Simulation summary

We ran r²SCAN on tetragonal W₃B₂ (P4/mbm) and found that its lattice parameter a is 6.032 angstrom and its lattice parameter c is 3.155 angstrom.
We ran r²SCAN on P on the Te site (next to 1 Cd, 1 Pb and 4 Sn) in tetragonal Pb₂CdSnTe₄ (P4mm) (1 in 16) and found that its lattice parameter a is 4.505 angstrom, its lattice parameter c is 12.66 angstrom, its mean dopant–neighbour distance over the 6 closest atoms is 2.906 angstrom and its change in cell volume per atom is -1.542 %.
We ran r²SCAN on Ba2MgGa3Al4 (P-4m2) and found that its lattice parameter a is 4.547 angstrom and its lattice parameter c is 11.36 angstrom.
We ran r²SCAN on Sn on the Si site (3-fold site) in monoclinic La₂CuSi₂ (C2/m) (1 in 12) and found that its lattice parameter a is 11.28 angstrom, its b is 4.307 angstrom, its lattice parameter c is 10.92 angstrom, its mean dopant–neighbour distance over the 3 closest atoms is 2.594 angstrom and its change in cell volume per atom is 1.955 %.